*(CH3)3CNH → *(CH3)3CN + *H on t-WSi2(112) (tetragonal phase, Si-terminated); rev-vdW-DF2 (remark: not checked against measurements); reaction energy (each species adsorbed separately) -0.16 eV
step in which adsorbed CH2CHC(O)CHCCHC and adsorbed O react to give adsorbed CHCHC(O)CHCCHC and adsorbed OH on Ni(111); r2SCAN+rVV10//rev-vdW-DF2 (remark: not checked against measurements); reaction energy (each species adsorbed separately) 0.12 eV